Compound  Symmetry  Method  E_form [eV per atom]
RbMgInBr6  P-31c  r2SCAN+rVV10  -1.46
K₃BS₃O₁₂  Ibca  r²SCAN  -1.91
Ba₃MgZn₇  Cmcm  r²SCAN  -0.19
Nb4W3  R-3m  r²SCAN  -0.04
CaFeCmO4  Cmc21  r2SCAN+U  -2.83
CaNiOs₂O₈  Cmmm  r2SCAN+U  -1.56
Co₃Al₂Si₃O₁₂  Ia-3d  r2SCAN+U  -2.64
Ra2Sn  Fm-3m  r²SCAN  -0.59